Simulation summary

crystal & symmetry & system & functional & mean density of states in a window of roughly ±0.2 eV centred on E$_F$ [states/eV per atom] \\
\hline
MgZr$_4$Zn & P4/mmm, No. 123 & (110) surface plane, slab thickness = 4.4 Å & DFT-LDA & 1.302 \\